[r2SCAN with HSE06 band edges] β-HfMo₂O₈ (space group C2/c), hafnium self-interstitial (Hfᵢ): zero-phonon line energy E_ZPL for capture of a hole by the defect with charge +3 = 2.70 eV, structural relaxation energy after a defect of charge +3 captures a hole = 0.55 eV, average phonon energy for hole capture in charge state +3 = 79 meV, Huang–Rhys factor S (lower bound, hole capture, q = +3) = 7.0, crossing-point barrier for nonradiative multiphonon hole capture by the center in charge state +3 = 2.11 eV, luminescence peak if a centre of charge +3 captures a hole radiatively = 2.15 eV
[r2SCAN meta-GGA] cubic Laves phase HoPt₂, (111) surface, terminated by Ho over Pt: work function Φ = 3.9 eV
[HSE06 hybrid DFT] monoclinic HfO₂ (space group P2₁/c), lutetium–fluorine complex (Lu(Hf)–Fᵢ) (remark: Lu_Hf–F_i can rearrange into a lower defect; shallow levels aren't counted): q_min (most negative stable charge) = -2 e
[r2SCAN meta-GGA] Ta₀.₂₂₂V₀.₇₇₈Si₂ (space group P6₂22), randomly mixed alloy: ΔE_f = -0.4 eV atom⁻¹
[r2SCAN+rVV10 with HSE06 band edges] SiS₂ (space group P2₁/c), titanium atom occupying a silicon lattice site (Ti(Si)): no. of unpaired electrons for defect charge +1 = 1, no. of unpaired electrons for defect charge 0 = 0.00, no. of unpaired electrons for defect charge -1 = 1
[RPA+ on HSE06's orbitals] Al₂O₃, migration of the zinc interstitial, θ-phase, charge state +2 (remark: this method missed its lab check): energy barrier to migration along [0 1 0] = 0.94 eV
[r2SCAN meta-GGA] ErZnAsO (space group P4/nmm), (102) surface, terminated by ZnO over As (remark: 4f levels left out): occupied surface-state energy referenced to the valence band top = 0.44 eV, tensile surface stress τ averaged over in-plane directions = 1.4 N/m
[r2SCAN+rVV10 with HSE06 band edges] Rb₂Pt₃S₄ (space group Fmmm), phosphorus atom occupying a sulfur lattice site (P(S)), at the defect's most favorable μ limit: formation energy E_f of the defect with charge +1 for a Fermi level at the top of the valence band = 0.93 eV, formation energy E_f of the defect with charge 0 for a Fermi level at the top of the valence band = 1.34 eV, formation energy E_f of the defect with charge -1 for a Fermi level at the top of the valence band = 2.25 eV